Simulation summary

Calculations on an O atom (bonded to 1 Ga and 2 Zn; 2.82 Å from the defect) at an O vacancy (charge 0; the missing O was bonded to 1 In, 1 Ga and 1 Zn; nearest metals In at 1.4 Å, Ga at 1.6 Å, Zn at 2.3 Å, Zn at 2.8 Å and Zn at 3.0 Å) in a-InGaZnO4 with DFT-r2SCAN (remark: such values missed their lab check; a learned potential made the glass) yield a C_Q(¹⁷O) of 2.98 MHz and an EFG asymmetry parameter η of 0.51.